crystal & case & functional & remark & result \\
\hline
addition channel of the gas-phase MoOF₄ + SiH₄ reaction leading to Mo(SiH₃)(OH)F₄ & - & PBE0-D3(BJ)//ωB97X-D3(BJ) & not checked against measurements; a species has a lower, rearranged form & enthalpy change of the reaction at 298 K 98.6 kJ/mol \\
reduced-density amorphous InGaZnO₄ (ρ = 5.24 g cm⁻³) & Ga atom (bonded to 4 O; 3.95 Å from the defect) at interstitial H (charge +1; as a hydroxyl; nearest metals Zn at 2.4 Å, In at 2.6 Å, In at 2.9 Å, In at 3.1 Å and Ga at 3.2 Å) & LAK on r2SCAN geometries & such values missed their lab check; a learned potential made the glass & ⁷¹Ga QCC (C_Q) 18.6 MHz \\
Er-doped monoclinic Hf₀.₅Zr₀.₅O₂ (P21/c) with Er on 6.25% of cation sites and charge-compensating vacancies on 1.56% of O sites & clamped to the polar phase's (001) plane at 0% biaxial strain, in its own lowest orientation, one quasi-random Hf15Zr15Er2O63 cell & GGA-PBEsol & not checked against measurements & shortest edge length of the pseudo-cubic unit cell 5.049 angstrom; intermediate pseudocubic lattice constant 5.252 angstrom; max(a_pc, b_pc, c_pc) 5.299 angstrom \\
H₂* dissociation to 2 H* on Mo(110) pre-covered with 8.0 H atoms/nm² & 1.12 nm² cell & optB88-vdW//rev-vdW-DF2 & the same calculation in rev-vdW-DF2 missed its lab check on clean surfaces' barriers & reverse activation energy relative to the separately adsorbed products 1.04 eV; E_TS relative to the gas-phase reactant -0.16 eV; change in apparent activation energy relative to the clean surface, both measured from the gas phase 0.11 eV \\
GaN & Nb_Ga defect, net spin 1 μB at charge +1 and 2 μB at charge 0 & HISS & such values missed their lab check & E_em for electron capture at q = +1 (vertical, if radiative) 0.08 eV; E_abs for electron photoemission to the conduction band from q = 0 (vertical) 1.48 eV; E_em for hole capture at q = 0 (vertical, if radiative) 2.58 eV; vertical optical transition energy for hole ionization at q = +1 3.98 eV \\
OH-terminated amorphous Al₂O₃ (7.2 OH nm⁻²) & O atom (in a molecule with no bond to the surface; bonded to Ru; one of 4 alike) of intact adsorbed RuO4, coverage 0.90 per nm² & r2SCAN ΔSCF on r2SCAN+rVV10 geometries & its lab check passed, but had no case like this; one small patch, and a learned potential made the glass; the surface is metastable, as it has a lower form & initial-state contribution to the O 1s core-level shift relative to the substrate peak 2.59 eV \\
isolated Fe⁰–Sr⁰ atom pair & lowest electronic state found, head-on collision, by centre-of-mass energy & scalar-relativistic MP2 & not checked against measurements; less sure, as one determinant describes the pair poorly & internuclear separation at closest approach for E = 300 eV 0.799 angstrom; internuclear separation at closest approach for E = 1000 eV 0.582 angstrom \\
bare Co(0001) & reaction Ti(NMe2)4 → Ti(NMe2)3* + NMe2* (Ti(NMe2)4 = tetrakis(dimethylamido)titanium), 0.84 nm² cell & r2SCAN+rVV10 & crowded by its periodic images; the saddle may be that of another motion & Ti–N separation at the saddle point for the bond that breaks 3.24 angstrom; lower bound on the saddle-point imaginary frequency 52 cm⁻¹ \\